| crystal | space group | system | method | remark | result |
|---|---|---|---|---|---|
| gaseous RuO2 | - | name: ruthenium dioxide | binary-encounter-Bethe (BEB) theory on Hartree-Fock orbitals with an ωB97M-V threshold | not checked against measurements; its ionization threshold is unsure; Hartree-Fock's electronic state may differ from DFT's | electron-impact total ionization cross section (TICS) at 12 eV 0.123 Å²; electron-impact total ionization cross section (TICS) at 15 eV 0.669 Å²; electron-impact total ionization cross section (TICS) at 20 eV 2.09 Å²; electron-impact total ionization cross section (TICS) at 30 eV 4.29 Å²; electron-impact total ionization cross section (TICS) at 50 eV 6.31 Å²; electron-impact total ionization cross section (TICS) at 70 eV 6.99 Å² |
| free-standing (110) slab of tetragonal (P42/nmc) Hf0.5Zr0.5O2 with 6 cation layers | - | indexed with a = 3.6 Å, b = 3.6 Å, c = 5.2 Å, alternating Hf/Zr planes, -1.5% in-plane biaxial strain, unpassivated | one-shot HSE06 on r2SCAN+rVV10 orbitals and geometries | not checked against measurements; it may have no barrier to the lower form; only metastable | specific surface energy (mean of both faces, relative to the equally strained crystal) 1.70 J m-2; energy relative to the unstrained bulk monoclinic (P21/c) phase 597.8 meV per cation |
| fluorinated bixbyite-type Y2O3(111) with 3.1 F atoms/nm² in bridge sites | - | surface O atom (bonded to 4 Y; 1.8 Å below the surface's top heavy atom; one of 12 alike) | PBEsol ΔSCF on r2SCAN+rVV10 geometries | its lab check passed, but had no case like this | O 1s binding energy (referenced to the vacuum level, calibrated to one measured line) 534.10 eV; EB(O 1s) − EB(substrate O 1s) -0.12 eV |
| aqueous cleavage of the Si-O bond of Si(CH2SiH3)(OH)2-OSiH3 (a cluster model of a low-k film or a silane's monolayer) by water | - | microsolvated by 3 additional waters, in pure water, associative channel | B3LYP-D4/C-PCM | this method missed its lab check | ΔG at 25 °C from the lower to the upper of the two points defining the ωB97M-V barrier 107.8 kJ mol⁻¹ |
| cobalt monosilicide (CoSi) | P213, No. 198 | freestanding 2.41-nm-thick (100)-oriented thin film, 44 atomic layers, both surfaces Co/Si-terminated and cut 0.87 Å above the next Co/Si plane, T = 300 K, transport along the lower-conductivity in-plane <100> direction | PBEsol on rescaled r2SCAN geometries | not checked against measurements; functionals differ widely on its moments | conductance per unit width in the ballistic limit (Fermi energy shifted by -0.2 eV) 7.80 G₀/nm; conductance per unit width in the ballistic limit (Fermi energy shifted by -0.1 eV) 5.36 G₀/nm; conductance per unit width in the ballistic limit (Fermi energy shifted by +0.1 eV) 5.88 G₀/nm; conductance per unit width in the ballistic limit (Fermi energy shifted by +0.2 eV) 5.17 G₀/nm |
| 3C-silicon carbide | F-43m, No. 216 | C-site Pb (PbC), μi = μi(pure element) for every species | HSE06 | not checked against measurements | defect formation energy at mid-gap 9.53 eV; preferred defect charge q with the electron chemical potential at mid-gap 0.00 e; charge-state +3 formation energy (EF at the VB maximum) 7.41 eV; charge-state +2 formation energy (EF at the VB maximum) 7.77 eV; charge-state +1 formation energy (EF at the VB maximum) 8.43 eV; charge-state 0 formation energy (EF at the VB maximum) 9.53 eV |
| a-Y2O3/a-SiO2 stack | - | Y atom (bonded to 6 O at 2.17 to 2.42 Å; 5.1 Å into the amorphous Y2O3 from the interface) in a stack | r2SCAN ΔSCF on HSE06 geometries | atoms' shifts narrowly missed their lab check; one small model of the interface | Y 3d XPS peak shift towards higher binding energy from the average position inside the amorphous Y2O3 0.03 eV |
| splitting of an adsorbed H2 molecule into 2 H adatoms on Ru(10-11) | - | - | RPBE//rev-vdW-DF2 | it probably has a faster way to split | reaction barrier measured from the adsorbed reactant 0.04 eV; ETS relative to the gas-phase reactant -0.28 eV |
| BaAuSn3 | I4mm, No. 107 | r2SCAN-relaxed structure | r2SCAN + Boltzmann transport with a constant mean free path | this method missed its lab check; so anisotropic that a polycrystal's value can lie far from the mean | apparent carrier concentration from the magnitude of the mean Hall coefficient at 295 K 0.538 ×10²² cm⁻³; μH/λ at 295 K (mean free path λ in nm) 4.55 cm²/(V s) |
| the intermediate in the aqueous cleavage of the Si-O bond of Si(OH)F2-OSiH3 (a cluster model of SiO2) by water (helped by F⁻) | - | 3 further explicit waters, etchant at 1 mol/L, associative path; at this point: adduct | B3LYP-D4/C-PCM | - | Si–O distance to the leaving group 1.688 Å |
| gaseous Zn(NCO) | - | name: (isocyanato)zinc | binary-encounter-Bethe (BEB) theory on Hartree-Fock orbitals with an ωB97M-V threshold | not checked against measurements | electron collisional ionisation rate coefficient in a Maxwellian plasma with kT_e = 2 eV 2.1e-16 m³/s; electron collisional ionisation rate coefficient in a Maxwellian plasma with kT_e = 3 eV 1.5e-15 m³/s; electron collisional ionisation rate coefficient in a Maxwellian plasma with kT_e = 5 eV 9.1e-15 m³/s; electron collisional ionisation rate coefficient in a Maxwellian plasma with kT_e = 10 eV 4.6e-14 m³/s |
| hydroxylated α-Al2O3(0001), with 15.3 bridging OH per nm² | - | band of the O-H stretch of OH bonded to two Al (the lower in wavenumber of 2 such; one mode per cell) at the reacting site before the step O-H* + SiMe3(NMe2) → O-SiMe3* + HNMe2, 1.4 nm² cell | rev-vdW-DF2 | - | average length of the stretching bonds 0.972 Å |